1. CeAuIn (P-62m): r2SCAN C11 120 GPa, C12 41.4 GPa, C13 69.1 GPa, C33 111 GPa, C44 43.6 GPa
2. Sn4SbAs5 (I4/mmm): r2SCAN σ_abs/V for a small spherical nanoparticle in water at λ = 400–700 nm 6.4 μm²/μm³, σ_abs/V for a small spherical nanoparticle in water at λ = 700–1350 nm 3.1 μm²/μm³
3. Sr3Mg6In5 (Immm): r2SCAN free-carrier plasma energy without interband screening 3.42 eV, smallest eigenvalue of the unscreened plasma frequency tensor 2.40 eV, energy of the lowest-lying plasmon 10.83 eV, plasmonic quality factor −ε1/ε2 at 633 nm 0.38, solar absorptivity of the opaque material 36 %, visible transmittance T_vis at a film thickness of 10 nm 19 %
4. In3Ga3Sn (R-3): r2SCAN average QTAIM atomic volume of In 25.2 Å³, average QTAIM atomic volume of Ga 21.0 Å³, average QTAIM atomic volume of Sn 27.9 Å³
5. RbInIBr (P4/mmm): r²SCAN+rVV10 shifted to the HSE06 gap calculated absorption edge offset above Eg 0.10 eV, threshold energy for direct absorption of 10 per micrometer 3.16 eV, direct optical absorption coefficient α at λ = 589 nm 0.00 per μm, ideal PCE at 0.5 μm absorber thickness (direct transitions only) 13.7 %
6. LaMg2VN4 (Pmn21): r2SCAN C11 189 GPa, C12 113 GPa, C13 105 GPa, C22 147 GPa, C23 74.3 GPa, C33 209 GPa
7. CaGa2I8 (C2/m): r²SCAN+rVV10 volume per atom 43.1 Å³ per atom
8. KUSi2O7 (P4/mbm): r²SCAN+U electron effective mass mn* (density of states) 12 m_e, effective density of states at the conduction band edge at room temperature 9.9e+20 cm^-3, energy separation to the next conduction band of the same spin 0.00 eV, m*_DOS,h 36 m_e, valence band effective density of states Nv at room temperature 5.4e+21 cm^-3, VB1–VB2 splitting in the spin channel of the VBM 0.00 eV